Calculated properties

crystal  system  theory  remark  Hf 4f7/2 binding energy (referenced to the vacuum level of the adsorbate-free surface, calibrated to one measured line) [eV]
hydroxyl-covered monoclinic HfO2(-111) with OH densities of 2.3 nm⁻² (terminal) and 2.3 nm⁻² (bridging)  surface Hf atom (bonded to 6 O, and to O of the adsorbate; 1.8 Å below the adsorbate-free surface's top heavy atom; one of 2 alike) beside the adsorbed product of the step O-Hf(OtBu)3* + H2O → O-Hf(OH)(OtBu)2* + tBuOH (earlier: Hf(OtBu)4 binds at O-H and loses OtBu as tBuOH), 0.76 nm⁻² coverage  HSE06 ΔSCF on r2SCAN+rVV10 geometries  its lab check passed, but had no case like this; its calibration, in a metal, may not carry over; the product may have lower forms; less sure for a transition metal in a compound  21.49
(0001) face of beta-Si3N4 with surface densities of 6.0 nm⁻² F and 6.0 nm⁻² NH  Hf atom (bonded to 4 Cl, and to F of the surface) of intact adsorbed HfCl4, 0.67 nm⁻² coverage  PBEsol ΔSCF on r2SCAN+rVV10 geometries  its lab check passed, but had no case like this; its calibration, in a metal, may not carry over; less sure for a transition metal in a compound  22.73